Simulation summary

[SG4] Nb2Ti2CN2 in Imm2, on the lattice of Nb2Mo2CN2: density of electronic states g(E) within roughly 0.2 eV on either side of the Fermi level = 0.480 states/eV per atom